Computed values

According to r²SCAN, Si0.53B0.25Sr0.22O0.79N0.57 glass (remark: a learned potential made the glass) has a static dielectric constant of 7.787.